First-principles data

| Crystal | Symmetry | Theory | Result |
|---|---|---|---|
| CrF$_{3}$ | No. 221 | r2SCAN+U | avg. spin mag. moment per Cr (own + induced) 3 μ_B |
| Ga$_{3}$Ni$_{2}$Y | No. 191 | DFT-r2SCAN | spectral extent of optical hyperbolicity 0.00 eV; mean imaginary dielectric constant ε₂ due to interband transitions at wavelengths of 800 to 2500 nm 48 |
| GaMgZr$_{2}$ | No. 123 | DFT-r2SCAN | Fermi-level DOS projected onto Zr 4d orbitals (per eV per Zr atom) 1.34; Fermi-level DOS projected onto Ga 4s orbitals (per eV per Ga atom) 0.006; Fermi-level DOS projected onto Ga 4p orbitals (per eV per Ga atom) 0.26 |
| In2ThBr6 | C2/c | r2SCAN+rVV10 | electron mass 7° off the c-axis 1.3 m₀; electron mass parallel to the b-axis 2.2 m₀; m$_{e}$* (7° from a*) 6.0 m₀ |